DFT results

1. dangling bond on nitrogen bridging two silicon atoms, with hydrogen introduced, near the interface of a Si3N4 film on (001)-oriented Si, 4.1 Å from interface 2 on the amorphous Si3N4 side: r2SCAN (remark: one site in one model; a lower structure may be missing; not checked against measurements) binding energy (positive if bound) relative to interstitial H 4.3 Å into the amorphous Si3N4 (Fermi level at the VBM of Si) 1.51 eV, binding energy (positive if bound) relative to interstitial H 4.3 Å into the amorphous Si3N4 (Fermi level at mid-gap of Si) 1.51 eV, binding energy (positive if bound) relative to interstitial H 4.3 Å into the amorphous Si3N4 (Fermi level at the CBM of Si) 1.39 eV